First-principles data

RbScGeCl6 (#149), under biaxial strain of -2.25% in the (10-10) plane by r²SCAN -> mean atomic volume 30.9 Å³/atom
Y2SbSe (#166), at the lattice parameters of Sc2SbSe by mBEEF -> near-Fermi-level density of states (DOS, window half-width ≈ 0.2 eV) 0.316 states/eV per atom, average band velocity magnitude at EF 7.532 10⁵ m/s
CsAgCdO2 (C2/m), on the lattice of CsNaCdO2 by r²SCAN -> calculated smallest valence-to-conduction band gap at the same k-point 0.558 eV
orthorhombic lanthanum scandate (#62), uniaxial [010] strain of +2.4% by r²SCAN -> d_max from Sc to its first coordination shell 2.151 Å, average transverse strain -0.646 %
ordered Ba0.5Sr1.5Zn0.5Cd0.5 (#38) by PET-MAD-S 1.6 (machine-learned potential) -> transverse acoustic velocity vT in polycrystalline form 1.661 km s⁻¹, Debye temperature from elastic constants 159.5 K
CsLiNiF6 (#149), at the lattice parameters of CsLiPdF6 by HSE06 -> lowest q = 0 optical phonon frequency ν_opt (minus sign if imaginary) 41.68 cm^-1
Cs2PdH6 (#225) by PBEsol -> lowest q = 0 optical phonon frequency ν_opt (minus sign if imaginary) 57.80 cm^-1, average ε∞ 2.902, polarization-averaged long-wavelength refractive index 1.704, optical birefringence (extraordinary minus ordinary) 0.000
W2Se3Te (P-6m2) by PBEsol -> calculated smallest valence-to-conduction band gap at the same k-point 0.522 eV
TiSe2Cl2 (#2), at the lattice parameters of ZrSe2Cl2 by HSE06+D3 -> calculated smallest valence-to-conduction band gap at the same k-point 1.883 eV
Heusler ZrCu2In, at 6 gigapascals by PET-OMAD-S (machine-learned potential) -> Voigt–Reuss–Hill shear modulus 55.78 GPa, modulus of elasticity (Hill average) 148.7 GPa, c11 191.9 GPa, c12 125.8 GPa, c44 79.22 GPa, Poisson's ratio from the Hill-averaged bulk and shear moduli 0.332
ordered Ge0.7Si0.3 (#160), under biaxial strain of +0.8% in the (11-20) plane by GFN1-xTB (tight binding) -> calculated smallest valence-to-conduction band gap at the same k-point 0.521 eV
Te2AsPSe (#12) by r2SCAN+rVV10 (remark: doubtful: it includes the strain energy of another functional's geometry) -> mixing enthalpy with respect to R-3m Te2As2Se and R-3m Te2P2Se 7.106 meV per atom